DFT results

Within ωB97M-V/SMD//B3LYP-D4 with no outer waters, the aqueous [PtCl(H₂O)₃]⁺ ion (square-planar coordination, spin singlet) is found to have a Pt–Cl Wiberg bond index of 0.59, a min. Pt–O(aqua) Wiberg bond order (WBO) of 0.28 and a maximum Pt–OH₂ Wiberg bond index of 0.37.